Simulation summary

DFT-r2SCAN predicts that TaNi2Ag (P4/mmm) (remark: without LO-TO splitting) has an ω_max(Γ) of 210 cm-1.

r²SCAN+SOC gives SrYCd4 (I-4m2) a calculated electronic band gap of 0.0 eV.